{"formula": "NbFeSb (100)/Pb2ZrTiO6 (110) [perovskite (100)] heterostructure", "xc": "r²SCAN+rVV10 with HSE06 band edges", "band offset VBM(NbFeSb) − VBM(Pb2ZrTiO6) [eV]": 2.17}
{"formula": "Nb5Si3 (110)/bcc W (110) interface", "xc": "r²SCAN+rVV10", "work of interfacial separation [J/m^2]": 5.07, "minimum interfacial distance [Å]": 2.57, "Φ(Nb5Si3) − Φ(W) [eV]": -0.949}